Computed values

Compound	Space group	Theory	Largest persistent d-electron local moment in the paramagnet [Bohr magnetons]	Largest instantaneous d-shell magnetic moment [Bohr magnetons]
Pd₅MnSi	P4/mmm	PBEsol+DMFT	4.171	4.245